wurtzite GaN, Fe-Be pair (Fe_Ga–Be_Ga), charge -1, spin 5/2, about C1 symmetry, nucleus: Ga with 4 N at 1.94 to 1.96 Å, 3.21 Å from the atom with the most spin, mean of 2 alike by PBEsol on HSE06 geometries -> ⁶⁹Ga quadrupole coupling constant 2.49 MHz, atomic spin population (Voronoi partitioning) 0.013 electrons
β-Ga2O3 [C2/m, No. 12], Li-Fe pair (Li_Ga–Fe_Ga), charge 0, spin 5/2, on the Ga site with 4 O at a mean 1.84 Å and the Ga site with 6 O at a mean 2.00 Å, about C1 symmetry, nucleus: Ga with 6 O at 1.93 to 2.07 Å, 4.68 Å from the atom with the most spin by DFT-HSE06 -> ⁶⁹Ga quadrupole coupling constant 12.6 MHz, ηQ 0.44, atomic spin population (Voronoi partitioning) -0.007 electrons, s-projected spin magnetization within the atom's PAW sphere -0.004 electrons, atomic p spin population ρp (PAW sphere) -0.007 electrons